Computed values

Task: estimate the r2SCAN+rVV10 result for the reaction O-H* + (O)2SiCl2* → (O)3SiCl* + HCl (later ligand exchange; following O-H* + SiCl4 → O-SiCl3* + HCl and then O-H* + O-SiCl3* → (O)2SiCl2* + HCl; the grafted Si is bonded to three O of the surface) on hydroxylated monoclinic HfO2(001), with 7.6 bridging OH per nm² (1.06 nm² cell) (remark: the saddle covers only part of the step; the saddle may be that of another motion).
Answer: zero-point correction to the activation barrier -0.10 eV

Task: estimate the one-shot HSE06 on r2SCAN+rVV10 orbitals and geometries result for an unsupported 8-cation-layer (011) slab cleaved from ferroelectric o-Hf0.5Zr0.5O2 (Pca21) (polar axis c, Hf and Zr in alternate planes, with 1 × (F⁻ added on the positive face and H⁺ added on the negative face) per 37 Å² cell) (remark: not checked against measurements; the bare film is only metastable; sensitive to the arrangement of H).
Answer: change in ionisation energy from the bare film (from the bulk band edge, mean of both faces) 1.13 eV

Task: estimate the DD-r2SCAN result for a pair made of a substitutional sulfur impurity and fluorine in an interstitial position in diamond cubic Si (net spin 0 μB at charge +1 and 1 μB at charge 0) (remark: it has rearranged away from the named sites).
Answer: transition level above valence band (+1/0) 1.03 eV and transition level below conduction band (+1/0) 0.12 eV

Task: estimate the LDA result for Be/Ti co-doped zinc-blende GaN (4.17% Be and 4.17% Ti, as fractions of cation sites) (stress-free, one quasi-random Ga44Be2Ti2N48 cell) (remark: not checked against measurements).
Answer: lattice constant a 4.441 Å

Task: estimate the r2SCAN result for an In atom (bonded to 5 O; to 6 O without the defect; 2.54 Å from the defect) at an O vacancy with one H 4.0 Å away (charge -1; as H on metal; the missing O was bonded to 2 In and 1 Ga; the metals nearest to the vacant site are Zn at 1.7 Å, In at 2.0 Å, In at 2.5 Å, Zn at 3.0 Å and Ga at 3.5 Å) in a-InGaZnO4 cooled at a rate of 270 × 10¹² K/s (remark: not checked against measurements; a learned potential made the glass; it may ionize in a larger cell; metals trap two of the electrons, and in HSE06 such forms are almost never as stable as charge +1; without the cell's charged background, about 0.2 eV higher per unit of positive charge; with the core hole its sign may differ).
Answer: initial-state In 1s binding-energy shift (relative to its element's mean in the defect-free film) -0.36 eV and initial-state In 1s binding-energy shift (relative to the same atom without the defect) -0.43 eV

Q: What does r2SCAN-D4//ωB97X-D3(BJ) give for the gas-phase ligand exchange Sc(MeCp)3 + Al(CH3)3 → Sc(MeCp)2(CH3) + Al(MeCp)(CH3)2 (remark: not checked against measurements)?
A: The reaction enthalpy at 298 K is 48.2 kJ/mol.

Task: estimate the rev-vdW-DF2//r2SCAN+rVV10 result for the etch step (*O)3Si(OH) + HF(g) + NH3(g) → (*O)3SiF + H2O(g) + NH3(g) (HF replacing OH, with NH3 as the proton's relay) on hydroxylated α-cristobalite SiO2(101) with 4.9 single silanols per nm² (1.63 nm² cell) (remark: r2SCAN+rVV10 missed its lab check on barriers; a higher saddle may lie on the way; the saddle covers only a later part of the step).
Answer: transition-state energy (relative to the separated reactants) -0.57 eV

Task: estimate the PBE0-D3(BJ) on r2SCAN+rVV10 geometries result for the reaction Si-O + HBr → Si-Br + H-O of one molecule with one Si-O bond in borophosphosilicate glass with a 3:2:14 molar ratio of boron to phosphorus to silicon (model composition Si28B6P4O75) (at one 1.62 Å bond picked for a low transition state, with the attacked Si bonded to 4 O, and the leaving O to 1 B and 1 Si at an angle of 123° to the bond) (remark: the glass is a bond-switching model; a higher saddle may lie on the way).
Answer: calculated gap of the cell at Γ (at the transition state) 7.11 eV

Q: What does HSE06 give for an N vacancy near the Si3N4/polar-Al0.25Ga0.75N interfaces (3.9 Å into the Al0.25Ga0.75N from interface 1, the metal face, (0001), of Al0.25Ga0.75N against Si3N4, at a site bonded to 4 Ga) (remark: one site in one model; shallow levels aren't counted)?
A: The stable charge with the Fermi level at the VBM of Al0.25Ga0.75N is 3 e and the stable charge with the Fermi level at the CBM of Al0.25Ga0.75N is -1 e.

Task: estimate the RPBE-D3//r2SCAN+rVV10 result for O3 on clean β-Si3N4(10-10) (coverage 0.76 per nm², intact) (remark: not checked against measurements; a bond of the surface opens).
Answer: adsorption energy (negative if bound) -5.75 eV

Q: What does HSE06 give for V_O + N near the interface of a-SiO2 on a-InGaZnO4 (5.6 Å into the amorphous SiO2 from interface 1) (remark: one site in one model)?
A: The net spin moment (charge state 0) is 1 μB, the length of the N atom's shortest bond, to Si (charge state 0) is 1.691 Å, the intrinsic atomic orbital (IAO) charge of the N atom (charge state 0) is -0.79 e and the largest Hirshfeld spin of one atom, on N (charge state 0) is 0.76 μB.

Task: estimate the ωB97M-V/SMD//B3LYP-D4 result for acid-mediated (H3O⁺) hydrolytic scission of the Si–O bond in aqueous SiF3-OTi(OH)3 (a molecular model of titanium silicate) (3 further explicit waters, etchant at 1 mol/L, associative path) (remark: this method missed its lab check; the metal has fewer neighbors than in many solids, so may react far more easily than its film; the metal may hold too few waters; forms with a further bridge, which can be much lower, were left out).
Answer: gas-phase electronic part of the Gibbs energy barrier at 25 °C 110.7 kJ/mol, continuum solvation part of the Gibbs energy barrier at 25 °C -66.4 kJ/mol, zero-point part of the Gibbs energy barrier at 25 °C -5.3 kJ/mol, thermal enthalpy part of the Gibbs energy barrier at 25 °C 0.4 kJ/mol and entropic (-TΔS) part of the Gibbs energy barrier at 25 °C -2.6 kJ/mol